Computed values

InGaZnO4 with an amorphous structure, O atom (bonded to 1 In, 1 Ga and 2 Zn; 3.05 Å from the defect) at an O vacancy holding two H (charge +2; as one H on metal and a hydroxyl; the missing O was bonded to 3 In; nearest metals In at 2.0 Å, In at 2.1 Å, In at 2.3 Å, Zn at 3.1 Å and In at 3.2 Å) | LAK on r2SCAN geometries (remark: such values missed their lab check; a learned potential made the glass) | ¹⁷O C_Q -1.49 MHz